Formula  System  Theory  Remark  Shortest bond length Hf-O [Å]  Longest bond length Hf-O [Å]  Bond length Hf-N [Å]  Bond length Hf-O (to the adsorbate) [Å]
amine-functionalized monoclinic HfO$_{2}$(001) bearing 3.8 bridging NH$_{2}$ and 3.8 bridging OH groups per square nanometer  surface Hf atom (bonded to 5 O and N, and to O of the adsorbate; 1.2 Å below the adsorbate-free surface's top heavy atom; one of 2 alike) beside reacted acetylacetone (enol) (split into C5H7O2 (on Hf) and H (on N)), coverage 0.95 × 10¹⁴ cm⁻²  r2SCAN+rVV10  the surface is metastable, as it has a lower form; other products may be lower  2.01  2.23  2.23  2.22